Calculated properties

Compound; Space group; System; Method; Surface energy [J/m2]
MoRe3C2; P-6m2, No. 187; (20-21)-oriented surface; r²SCAN; 3.60
BiNbReO6; R3; (01-15) surface; r²SCAN; 0.80
NaAlTe2; I222, No. 23; (0 1 0)-oriented surface; r²SCAN; 0.18
Ti2Cu3Al; P63/mmc, No. 194; (20-21)-oriented surface; r²SCAN; 2.03
CoNiB; Ima2, No. 46; (1 0 0)-oriented surface; r²SCAN; 2.63
Ca2AlOsO6; P21/c; (110) surface; r²SCAN; 1.58
Sc2Nb3Mn9Al; Imma; (051) surface; GGA-PBEsol; 2.89
Ag2RuCO2F6; P-1; (1-12) surface; r²SCAN; 0.12